DFT results

According to r2SCAN+rVV10, C13H13F3O2 (P-1) has an effective mass of holes at 23° to the ac-plane normal of 9.3 m₀, a m_h* (29° from a) of 11 m₀ and a hole eff. mass (19° from c) of 31 m₀.
At the r2SCAN+rVV10 level, trigonal AsTeCl (#156) shows an ab-plane hole mass of 1.0 m₀ and a c-axis hole effective mass of 0.63 m₀.